formula; symmetry; case; theory; remark; result
reaction Al(N(CH3)2)(CH3O)* → Al(CH3O)* + N(CH3)2* on Al3Ta(110); -; -; non-spin-polarized r2SCAN+rVV10//rev-vdW-DF2 in VASP; "the same calculation in rev-vdW-DF2 missed its lab check; these minima needn't be the lowest"; "forward barrier from the local minimum just before the transition state 0.903 eV; reverse barrier from the local minimum just after the transition state 0.609 eV"
ZrSiO4; I41/amd; interstitial B, in the lowest form on its migration path; HSE; not checked against measurements; "relaxation volume (charge +3, Fermi level at the valence band top) 5.2 Å³; relaxation volume (charge +3, Fermi level at the conduction band bottom) 18.4 Å³"